DFT results

Calculations on Ba₆SrZr(BO₃)₆ in R3̄ with r2SCAN meta-GGA yield a C11 of 104 GPa, a C12 of 37.7 GPa, a C13 of 53.1 GPa, a C33 of 146 GPa, a C44 of 36.3 GPa and a C14 of -2.1 GPa.

With r2SCAN meta-GGA, we obtain for Tb₂Rh₃Si₅ in C2/c a C44 of 82.7 GPa, a C55 of 75.7 GPa, a C66 of 95.6 GPa, a C15 of 14.5 GPa, a C25 of 0.2 GPa and a C35 of 0.7 GPa.

With r2SCAN meta-GGA, we obtain for CoCr₂Se₃S in Cm a C46 of 2.7 GPa.

With r2SCAN meta-GGA, we obtain for MgRhAl₅ in P4/mmm a C11 of 186 GPa, a C12 of 39.7 GPa, a C13 of 79.6 GPa, a C33 of 119 GPa, a C44 of 60.3 GPa and a C66 of 21.1 GPa.

With r2SCAN+rVV10, we obtain for orthorhombic CsPbBr₃ a C44 of 6.4 GPa, a C55 of 13.2 GPa and a C66 of 7.6 GPa.

With r2SCAN+U, we obtain for MgNiAu₂O₆ in C2/c a C46 of 6.7 GPa.

Calculations on La₂Pt₉Al in Cmmm with r2SCAN meta-GGA yield a C11 of 263 GPa, a C12 of 136 GPa, a C13 of 134 GPa, a C22 of 275 GPa, a C23 of 125 GPa and a C33 of 335 GPa.

Calculations on Ho3Cu4Ge4 in Immm with r2SCAN meta-GGA yield a C11 of 214 GPa, a C12 of 73.6 GPa, a C13 of 54.3 GPa, a C22 of 191 GPa, a C23 of 56.8 GPa and a C33 of 221 GPa.

With r2SCAN meta-GGA, we obtain for LaNi₂P₂ in P4/nmm a C11 of 227 GPa, a C12 of 91.9 GPa, a C13 of 94.7 GPa, a C33 of 220 GPa, a C44 of 101 GPa and a C66 of 59.7 GPa.

With r2SCAN meta-GGA, we obtain for MgAgAl in Pnma a C44 of 55.6 GPa, a C55 of 20.6 GPa and a C66 of 42.8 GPa.

Calculations on Sr₄InGe₃ in Pmm2 with r2SCAN meta-GGA yield a C11 of 79.2 GPa, a C12 of 23.5 GPa, a C13 of 17.7 GPa, a C22 of 77.8 GPa, a C23 of 19.0 GPa and a C33 of 73.9 GPa.

Calculations on Li4Mn3V(PO4)4 in Pm with r2SCAN+U yield a C11 of 177 GPa, a C12 of 48.4 GPa, a C13 of 55.5 GPa, a C22 of 172 GPa, a C23 of 68.4 GPa and a C33 of 147 GPa.

With r2SCAN meta-GGA, we obtain for YZn2Al in Cmcm a C11 of 91.0 GPa, a C12 of 71.0 GPa, a C13 of 50.3 GPa, a C22 of 125 GPa, a C23 of 55.4 GPa and a C33 of 136 GPa.

With r2SCAN+U, we obtain for Mn3Ga2O8 in C2/m a C44 of 78.7 GPa, a C55 of 60.8 GPa, a C66 of 32.9 GPa, a C15 of 2.8 GPa, a C25 of -23.4 GPa and a C35 of -31.8 GPa.

Calculations on Zr3Ni2In3 in P-62m with r2SCAN meta-GGA yield a C11 of 195 GPa, a C12 of 84.0 GPa, a C13 of 94.2 GPa, a C33 of 149 GPa and a C44 of 72.6 GPa.

Calculations on Ag2Zn in C2/m with r2SCAN meta-GGA yield a C46 of -10.5 GPa.